Calculated properties

With DFT-r2SCAN, we obtain for LaYIn6 [P4/mmm, No. 123] a net moment of 0.00 μB per atom. Calculations on NbO2 [P21/c, No. 14] with r²SCAN+rVV10 yield a net moment of 0.00 μB per atom. With DFT-r2SCAN, we obtain for Ca2TiSnO6 [P21/c, No. 14] a net moment of 0.00 μB per atom. Calculations on BaTi5O11 [P21/c, No. 14] with DFT-r2SCAN yield a net moment of 0.00 μB per atom. With DFT-HSE06, we obtain for CuIn2PSe2 [I-4m2, No. 119] a net moment of 0.00 μB per atom. Calculations on La3Co2Sn7 [Cmmm] with DFT-r2SCAN yield a net moment of 0.12 μB per atom. Calculations on Li4Ti2O5 [Cmmm, No. 65] with DFT-r2SCAN yield a net moment of 0.00 μB per atom. Calculations on HoNi2Ge2 [I4/mmm, No. 139] with r²SCAN+rVV10 (remark: 4f moments left out) yield a net moment of 0.00 μB per atom.